Simulation summary

gaseous BH3(PH3)⁺, doublet, cation of: trihydrido(phosphine)boron by ωB97X-D3(BJ) -> highest Hirshfeld spin population on one lone H on the central B 0.17, Hirshfeld spin population on the phosphine ligand 0.11
gaseous BH2(vinyl)⁺, doublet, cation of: vinylborane by ωB97X-D3(BJ) -> highest Hirshfeld spin population on one lone H on the central B 0.06, Hirshfeld spin population on the vinyl ligand 0.86